Q: What does RPA@PBEsol give for CoNi7 in Fm-3m, #225 (remark: doubtful: it includes the strain energy of another functional's geometry)?
A: The energy of mixing from Ni and Co in the Fm-3m structure is 6.114 meV/atom.

Q: What does r²SCAN give for Co7Ni in Fm-3m, #225 (remark: doubtful: it includes the strain energy of another functional's geometry)?
A: The energy of mixing from Ni and Co in the Fm-3m structure is 2.038 meV/atom.

Task: estimate the RPA@PBEsol result for L10 CoNi (remark: doubtful: it includes the strain energy of another functional's geometry).
Answer: energy of mixing from Ni and Co in the Fm-3m structure -19.98 meV/atom